bare a-Al₂O₃, one impact of a neutral 25 eV H atom, θ = 0°, aim point 0.1 Å from the topmost Al, impact parameter 0.10 Å to an Al 0.5 Å below the top and 1.69 Å to an O at the top, T = 0 K | r²SCAN molecular dynamics (remark: one trajectory, not a mean; a learned potential made the glass) | final KE of the retained atoms (t = 88 fs): 1.35 eV | net potential energy gained by the end of the 88 fs simulation: 1.70 eV | energy extracted by the damping forces emulating the rest of the solid over the whole 88 fs run: 0.06 eV
clean Si(100) (p(2×2), buckled dimers), one impact of a neutral 50 eV Ne atom, normal impact on a slab at 0 K, aimed 0.1 Å away from the topmost Si, with a top Si atom 0.10 Å off the incident axis and another Si, 1.4 Å deep, 1.82 Å off it | r²SCAN molecular dynamics (remark: the pseudopotentials make the closest collision's repulsion too low; the slab is thin for this impact; one trajectory, not a mean) | final KE of the retained atoms (t = 525 fs): 4.23 eV | net potential energy gained by the end of the 525 fs simulation: 13.11 eV | energy extracted by the damping forces emulating the rest of the solid over the whole 525 fs run: 30.51 eV
bare (100)-oriented TiN surface, one impact of a neutral 15 eV Ar atom, normal incidence, impact parameter 1.08 Å to a topmost N and 1.12 Å to Ti at 0.2 Å below the top, T = 0 K | r²SCAN molecular dynamics (remark: one trajectory, not a mean) | final KE of the retained atoms (t = 205 fs): 4.49 eV | net potential energy gained by the end of the 205 fs simulation: 4.51 eV | energy extracted by the damping forces emulating the rest of the solid over the whole 205 fs run: 1.96 eV
Mo(110)(2×1)-O at half-monolayer coverage, threefold-hollow sites, one impact of a neutral 50 eV Ar atom, normal-incidence trajectory, lateral offset 0.72 Å from O (1.1 Å above top) and 0.97 Å from Mo (0.1 Å below top), T = 0 K | r²SCAN molecular dynamics (remark: one trajectory, not a mean) | final KE of the retained atoms (t = 427 fs): 8.07 eV | net potential energy gained by the end of the 427 fs simulation: 8.03 eV | energy extracted by the damping forces emulating the rest of the solid over the whole 427 fs run: 26.98 eV